We ran DFT (PBEsol) on a (100)-oriented surface of MoN2W (space group Pmm2, #25) (10.0 Å film) and found that its surface formation energy is 2.1 J m-2.
We ran PET-OMat-S+D3(BJ) (machine-learned potential) on Mg4Se3Te5Zn4 (space group Pm, #6) and found that its E_form is -0.7 eV/atom.
We ran DFT (PBEsol) on Cl_O (6-fold site) in BST 50/50 (BaSrTi2O6) (space group R3m, #160) (1 in 18) and found that its unit cell dimension a is 5.612 angstrom, its c-axis lattice parameter is 13.88 angstrom, its mean distance between the dopant and its 2 nearest neighbours is 2.442 angstrom and its change in cell volume per atom is 3.672 %.
When a (11-20)-oriented surface of C3GeSn4 (space group R3m, #160) (3.8 Å film) is calculated with DFT (PBE), the conduction band minimum below the vacuum level is 4.2 eV.
When a (101)-oriented surface of Si3TiV4 (space group I4/mcm, #140) (4.2 Å film) is calculated with r2SCAN meta-GGA, the density of states within about 0.2 eV of the Fermi energy is 0.854 states/eV per atom.
When a (10-10) slab of Al3Cu2Ni (about 7 Å thick ({211} on the underlying cubic axes), with Co for the outermost Al) is calculated with DFT (PBE), the density of states within about 0.2 eV of the Fermi energy is 0.818 states/eV per atom, the spin polarization P close to the Fermi level is -34.66 % and the largest on-site spin moment is 1.127 μ_B.
We ran DFT (PBE) on a (11-20)-oriented surface of BiGa5Sb4 (space group R3m, #160) (8.9 Å film) and found that its average nearest-neighbour interatomic distance is 2.693 angstrom, its distance between the top and bottom atomic planes of the slab is 7.581 angstrom and its shortest interatomic distance is 2.668 angstrom.
When Pt3SSe5 (space group Cm, #8) is calculated with optB86b-vdW, the density of states within about 0.2 eV of the Fermi energy is 0.200 states/eV per atom.